Calculated properties

When gaseous TeHEt (name: ethylhydridotellurium) is calculated with binary-encounter-Bethe (BEB) theory on G0W0 levels//ωB97X-D3(BJ) (remark: not checked against measurements), the ionization rate constant Kiz for Maxwellian electrons at Te = 2 eV is 8.3e-16 m³/s, the ionization rate constant Kiz for Maxwellian electrons at Te = 3 eV is 4.9e-15 m³/s, the ionization rate constant Kiz for Maxwellian electrons at Te = 5 eV is 2.5e-14 m³/s and the ionization rate constant Kiz for Maxwellian electrons at Te = 10 eV is 1e-13 m³/s. We ran binary-encounter-Bethe (BEB) theory on G0W0 levels//ωB97X-D3(BJ) on gaseous HN3 (name: hydrazoic acid) (remark: not checked against measurements) and found that its ionization rate constant Kiz for Maxwellian electrons at Te = 2 eV is 7.7e-17 m³/s, its ionization rate constant Kiz for Maxwellian electrons at Te = 3 eV is 7.1e-16 m³/s, its ionization rate constant Kiz for Maxwellian electrons at Te = 5 eV is 5.2e-15 m³/s and its ionization rate constant Kiz for Maxwellian electrons at Te = 10 eV is 3e-14 m³/s. When gaseous MoCl5(SMe2) (name: pentachloro(dimethyl sulfide)molybdenum) is calculated with binary-encounter-Bethe (BEB) theory on Hartree-Fock orbitals with an ωB97M-V threshold (remark: not checked against measurements; its ionization threshold is unsure), the ionization rate constant Kiz for Maxwellian electrons at Te = 2 eV is 4.6e-16 m³/s and the ionization rate constant Kiz for Maxwellian electrons at Te = 3 eV is 4.4e-15 m³/s. We ran binary-encounter-Bethe (BEB) theory on G0W0 levels//ωB97X-D3(BJ) on gaseous Zr(MeCp)Me (name: methyl(methylcyclopentadienyl)zirconium) (remark: not checked against measurements) and found that its ionization rate constant Kiz for Maxwellian electrons at Te = 2 eV is 2.9e-15 m³/s, its ionization rate constant Kiz for Maxwellian electrons at Te = 3 eV is 1.3e-14 m³/s, its ionization rate constant Kiz for Maxwellian electrons at Te = 5 eV is 5.6e-14 m³/s and its ionization rate constant Kiz for Maxwellian electrons at Te = 10 eV is 2.2e-13 m³/s.